{"compound": "monoclinic ZrO2", "space_group": "P21/c", "system": "Ta on Zr's site next to Y on Zr's site, charge -1, spin 1/2, about C1 symmetry, nucleus: Zr with 7 O at 2.07 to 2.26 Å, 3.46 Å from the atom with the most spin", "method": "PBEsol on HSE06 geometries", "remark": "hardly checked against measurements for such a metal; the isotropic part is numerically unsure by about 3 MHz; the isotropic part lacks core polarization", "isotropic ⁹¹Zr hyperfine coupling a [MHz]": -7.04}
{"compound": "polar orthorhombic HfO2", "space_group": "Pca21, orthorhombic", "system": "substitutional tantalum on the hafnium site paired with substitutional zirconium on the hafnium site, charge -1, spin 1, about C1 symmetry, nucleus: Zr with 7 O at 2.06 to 2.32 Å, part of the defect, 3.34 Å from the atom with the most spin", "method": "PBEsol on HSE06 geometries", "remark": "hardly checked against measurements for such a metal; the isotropic part is numerically unsure by about 3 MHz; the electron may be partly the host's own; the isotropic part lacks core polarization", "isotropic ⁹¹Zr hyperfine coupling a [MHz]": 7.56}
{"compound": "ordered Hf0.5Zr0.5O2", "space_group": "Pc, monoclinic", "system": "substitutional carbon on the oxygen site paired with substitutional tantalum on the hafnium site, polar orthorhombic phase, Hf and Zr in alternate (001) planes, charge 0, spin 1/2, on the O site with 2 Hf and 1 Zr at a mean 2.11 Å, about C1 symmetry, nucleus: Zr with 6 O at 2.04 to 2.30 Å and 1 C at 2.26 Å, 2.26 Å from the atom with the most spin", "method": "r2SCAN on HSE06 geometries", "remark": "hardly checked against measurements for such a metal; this charge is never the stable one; the isotropic part is numerically unsure by about 3 MHz; the isotropic part lacks core polarization; in a test radical the isotropic part was over 25% off the all-electron value", "isotropic ⁹¹Zr hyperfine coupling a [MHz]": 5.78}
{"compound": "zircon-type ZrSiO4", "system": "substitutional aluminum on the silicon site paired with an oxygen-site vacancy, charge +2, spin 1/2, about C1 symmetry, nucleus: Zr with 8 O at 2.13 to 2.32 Å, 4.73 Å from the atom with the most spin", "method": "r2SCAN on HSE06 geometries", "remark": "the isotropic part is numerically unsure by about 3 MHz; the isotropic part lacks core polarization; in a test radical the isotropic part was over 25% off the all-electron value", "isotropic ⁹¹Zr hyperfine coupling a [MHz]": -0.72}
{"compound": "alpha-Al2O3", "space_group": "R-3c", "system": "La on Al's site next to Zr on Al's site, charge -1, spin 1, about C1 symmetry, nucleus: Zr with 6 O at 2.08 to 2.24 Å, part of the defect and with the most spin", "method": "HSE06", "remark": "hardly checked against measurements for such a metal; much of the isotropic part may be the PAW potential's error; the isotropic part is numerically unsure by about 3 MHz; the orbital term is left out, and may be large; the isotropic part lacks core polarization", "isotropic ⁹¹Zr hyperfine coupling a [MHz]": 53.6}
{"compound": "wurtzite AlN", "system": "substitutional scandium on the aluminum site paired with substitutional zirconium on the aluminum site, charge 0, spin 1/2, about C1 symmetry, nucleus: Zr with 4 N at 2.04 to 2.12 Å, part of the defect and with the most spin", "method": "PBEsol on HSE06 geometries", "remark": "hardly checked against measurements for such a metal; much of the isotropic part may be the PAW potential's error; the isotropic part is numerically unsure by about 3 MHz; the orbital term is left out, and may be large; the isotropic part lacks core polarization", "isotropic ⁹¹Zr hyperfine coupling a [MHz]": -31.7}